Calculated properties

compound  symmetry  system  theory  result
Zr<sub>3</sub>Sn  Cmcm, #63  -  r²SCAN  DOS within ~0.2 eV of E<sub>F</sub> 0.710 states/eV per atom
dicobalt nitride  Pnnm, #58  +2.4% biaxial strain in the (001) plane, other dimensions held  r²SCAN+rVV10  DOS within ~0.2 eV of E<sub>F</sub> 0.833 states/eV per atom; strain energy 18.79 meV per atom; average in-plane normal stress (+ tensile, − compressive) 13.34 GPa